crystal, space group, case, method, remark, result
"dissociative (e,2e) reaction of gas-phase CF₃CH₂CH₃ leading to neutral CH₃CHCF₃ and the H⁺ ion", -, "parent molecule: 1,1,1-trifluoropropane", PBE0-D3(BJ)//ωB97X-D3(BJ), -, thermochemical onset at 0 K 17.74 eV
amorphous Ga-Zn-O with Ga:Zn = 2:1, -, "Zn atom (bonded to 4 O; 3.11 Å from the defect) at an O vacancy holding two H (charge 0; as two H on metals; the missing O was bonded to 3 Ga; nearest metals Ga at 1.9 Å, Ga at 2.0 Å, Ga at 2.4 Å, Ga at 3.3 Å and Ga at 3.4 Å)", LAK on r²SCAN geometries, such values missed their lab check; a learned potential made the glass, QCC C_Q for Zn-67 17.1 MHz
tetragonal rutile tin dioxide, -, "O self-interstitial (Oᵢ), charge +1, spin 1/2, about C1 symmetry, nucleus: Sn with 6 O at 1.96 to 2.11 Å, 2.11 Å from the atom with the most spin", hybrid DFT (HSE06), the isotropic part lacks core polarization, a_iso(¹¹⁹Sn) 34.0 MHz; axial component b of the tin-119 hyperfine tensor (A∥ = A_iso + 2b) -2.70 MHz
amorphous In-Ga-O with In:Ga = 1:1, -, "Ga atom (bonded to 4 O; 2.85 Å from the defect) at an O vacancy (charge +2; the missing O was bonded to 1 In and 2 Ga; nearest metals Ga at 1.8 Å, In at 2.3 Å, Ga at 2.7 Å, Ga at 2.8 Å and In at 3.2 Å)", DFT (r2SCAN), "not checked against measurements; a learned potential made the glass; includes a lasting rearrangement of the glass; without the cell's charged background, about 0.2 eV higher per unit of positive charge; with the core hole its sign may differ", initial-state ΔBE(Ga 1s) vs. the Ga mean in the defect-free film -0.13 eV; defect-induced initial-state shift in the Ga 1s binding energy of the same atom -0.03 eV
Y-doped polar orthorhombic Hf₀.₅Zr₀.₅O₂ (Pca2₁) with Y on 6.25% of cation sites and charge-compensating vacancies on 1.56% of O sites, -, "clamped to the polar phase's (001) plane at +1% biaxial strain, in its own lowest orientation, one quasi-random Hf15Zr15Y2O63 cell", DFT-PBEsol, not checked against measurements, theoretical band gap (counting any defect levels) 3.42 eV
indium nitride, "P6₃mc, no. 186", "Sb substituting for In at the I1 intrinsic stacking fault on (0001), charge 0", DFT (r2SCAN), not checked against measurements; the reference site may not be converged; the charge may not stay on the guest, "segregation energy at the site closest to the fault plane (negative = bound) -0.067 eV; change in fault energy per 1% of sites, estimated for a dilute random solid solution -0.2 mJ/m²"
Si dangling bond (backed by two Ge and one Si) with added F near the interface of HfO2/SiO2 on Si0.75Ge0.25(001) strained to Si, -, "0.6 Å into the Si0.75Ge0.25 from interface 4, the lower (001) face of Si0.75Ge0.25 against SiO2", HISS, "one site in one model; the site was built around H, so may be tight; a lower structure may be missing; not checked against measurements", "E_bind of F (isolated-atom reference, positive = stable against loss of the atom), same charge 0 with and without the atom 5.49 eV; energy released on binding a free F atom when EF lies at the top of the Si₀.₇₅Ge₀.₂₅ valence band 5.49 eV; binding energy with respect to free atomic fluorine for a mid-gap Fermi level in Si₀.₇₅Ge₀.₂₅ (positive means favourable) 5.49 eV; energy released on binding a free F atom with the Fermi level at the bottom of the Si₀.₇₅Ge₀.₂₅ conduction band 5.12 eV"
palladium–antimony neutral-atom pair in isolation, -, "lowest electronic state found, spin-unrestricted", scalar-relativistic r²SCAN, "spin-contaminated, so the true ground state's may differ", Nα − Nβ at R = 0.5 Å 1; Nα − Nβ at R = 0.7 Å 1
a-Al₂O₃ (7.2 OH/nm²), -, "reaction O-H* + Hf(NMe2)4 → O-Hf(NMe2)3* + HNMe2 (Hf(NMe2)4 = tetrakis(dimethylamido)hafnium) at a full inhibitor layer of bis(dimethylamino)dimethylsilane (bound by SiMe2(NMe2)2 + H* → SiC4H12N* + C2H7N; 1.8 per nm²), less one molecule per cell,, 1.11 nm² cell", ωB97M-V//r²SCAN+rVV10, not checked against measurements; one patch of a glass that a learned potential made; other bonds change too; the slab has a lower form, "reaction energy before product desorption, relative to the separated reactants -3.45 eV; energy of the separated products relative to the separated reactants -1.70 eV"
clean copper (100) surface, -, "reaction SiMe3(NMe2) → SiMe3* + NMe2* (SiMe3(NMe2) = (dimethylamino)trimethylsilane), 1.01 nm² cell, gas at 10 Pa", transition-state theory on r²SCAN+rVV10, "this method missed its lab check on sticking probabilities; a lower path may exist; the product can fall back, so it assumes a further step that takes 1 s; with estimated vibrations", "log10 of the net turnover frequency in s⁻¹ at 150 °C, neglecting competing reactions -8.3; log10 of the net turnover frequency in s⁻¹ at 250 °C, neglecting competing reactions -7.2; log10 of the net turnover frequency in s⁻¹ at 350 °C, neglecting competing reactions -7.9; log10 of the net turnover frequency in s⁻¹ at 450 °C, neglecting competing reactions -8.8"
an extra Ni atom in amorphous Al2O3, -, mean over cells' lowest sites, PBEsol on r²SCAN geometries, not checked against measurements; a learned potential made the glass; this method may prefer other sites; inside a band, (1-/0) acceptor level above the valence band 3.89 eV
clean tungsten (110) surface, -, "H2 adsorbed, 1.13 nm² cell", transition-state theory on rev-vdW-DF2//r²SCAN+rVV10, this method missed its lab check on desorption; the adsorbed molecule has a nearly broken bond, "Arrhenius activation energy Ea,des for desorption of the intact molecule, T = 250 °C 0.37 eV; log10 of the rate coefficient for molecular desorption in s⁻¹ at 150 °C 10.3; log10 of the rate coefficient for molecular desorption in s⁻¹ at 250 °C 11.1; log10 of the rate coefficient for molecular desorption in s⁻¹ at 350 °C 11.7; log10 of the rate coefficient for molecular desorption in s⁻¹ at 450 °C 12.1"
Si(SiH₃)(OH)₂-SiH₃ in an aqueous medium, -, before any attack on the bond shown by the dash, B3LYP-D4/C-PCM, -, length of the Si–Si bond to the leaving group 2.353 angstrom
CF₃* on Ir(111), -, -, rev-vdW-DF2, this method missed its lab check, "formation energy (gas-phase references: HF, CH₄, H₂) 1.97 eV"
gaseous BH3(thf), -, name: trihydrido(tetrahydrofuran)boron, binary-encounter-Bethe (BEB) theory on Hartree-Fock orbitals with an ωB97M-V threshold, not checked against measurements, σ_max (total electron-impact ionization) 14.0 Å²; position of the maximum in the electron ionisation cross-section 78 eV
magnesium oxide, -, "Os substituting for Mg (Os_Mg), in its lowest form at each charge", DD-r²SCAN, not checked against measurements, "elastic dipole P at charge 0, with Pij = P δij (positive for expansion of the host) 2.6 eV"
"aluminum (111) surface, bare before adsorption, with 4.8 × 10¹⁴ Br atoms/cm² adsorbed", -, "reaction 1/2 Br2(g) → Br(surface), 0.83 nm² cell", rev-vdW-DF2//r²SCAN+rVV10, "r2SCAN+rVV10 missed its lab check; a rebuilt layer, which a real surface needn't reach", average ΔE of reaction over the coverage range from zero to the present coverage -1.79 eV; average ΔE of reaction over the coverage range from 3.6 per nm² to the present coverage -1.92 eV
monoclinic HfO2, P21/c, "Si on Hf's site next to a vacancy of O, charge +2, on the O site with 3 Hf at 2.04 to 2.14 Å and the O site with 4 Hf at 2.14 to 2.25 Å, atom: O with 1 Si at 1.70 Å and 2 Hf at 2.14 to 2.66 Å, part of the defect", HSE06 ΔSCF on r²SCAN geometries, such values missed their lab check, O 1s core-level binding energy shift relative to the average over O sites in the perfect crystal 1.21 eV
antipolar Pbca phase of Hf₀.₅Zr₀.₅O₂ with 9.38% Si substitution on the cation sublattice, -, "stress-free, one quasi-random Zr15Hf14Si3O64 cell", r²SCAN+rVV10, -, O effective coordination number 3.0; average bond length of O 2.060 angstrom
interstitial C at the coincidence interface of B20 CoSi(001) with Ru(0001), -, "most stable site, one solute atom per 0.96 nm², matched at 5:15 surface cells, rotated by 11.6°, Ru strained by 2.5% and -1.4%", DFT (r2SCAN), "an idealized interface, with no sites tried inside the Ru; the host has moments that may be an artifact; the interface was relaxed in a higher electronic state", "r_min(C–Ru) measured from the solute 1.97 angstrom; r_min(C–Si) measured from the solute 1.99 angstrom; r_min(C–Co) measured from the solute 1.99 angstrom; Q_Bader(C solute) -1.27 e; atomic magnetic moment of the C solute, Hirshfeld partitioning 0.00 Bohr magnetons; C solute Voronoi volume 8.4 Å3"
F_O in amorphous In-Ga-Zn-O (In:Ga:Zn = 3:1:1), -, "at an O site originally bonded to Zn at 1.92 Å, In at 2.06 Å, In at 2.08 Å, Fermi level at the conduction band minimum, against ½F2 and ½O2", DFT (r2SCAN), "a learned potential made the glass; not checked against measurements; one site in one model; the ion has left its site, so it's more like an interstitial near a neutral vacancy; in a larger cell the conduction band may take its electrons", formation energy in charge state -1 -0.10 eV
aqueous cleavage of the Hf-N bond of Hf(NH2)3-NHHf(NH2)3 (a cluster model of a nitrogen-rich nitride of Hf) by OH⁻, -, "3 further explicit waters, etchant at 1 mol/L, hydrolysis", ωB97M-V/C-PCM//B3LYP-D4, "this method missed its lab check; the change with temperature is unreliable; the metal has fewer neighbors than in many solids, so may react far more easily than its film; the metal may hold too few waters; ωB97M-V's barriers on metals are below measured ones; forms with a further bridge, which can be much lower, were left out", log10 of the pseudo-first-order Eyring rate constant per bond in s⁻¹ at 80 °C and 1 mol/L etchant 4.8
germanium–technetium neutral-atom pair in isolation, -, "lowest electronic state found, relative to the separate atoms", scalar-relativistic PBE0, not checked against measurements, V(r = 1.3 Å) 38.82 eV; V(r = 1.4 Å) 23.73 eV; V(r = 1.5 Å) 13.85 eV; V(r = 1.6 Å) 7.169 eV; V(r = 1.8 Å) 0.179 eV; V(r = 2 Å) -2.442 eV
alpha-quartz silica, "P3₂21, no. 154", "complex of F substituting for O and H in an interstitial position (F_O–Hᵢ), charge 0, atom: Si with 1 H at 1.44 Å and 3 O at 1.60 to 1.63 Å, 1.4 Å from the defect", PBEsol ΔSCF on r²SCAN geometries, such values missed their lab check; the frozen core may make Si's shifts 10 to 20% too large, Si 2p core-level shift relative to the perfect crystal -0.91 eV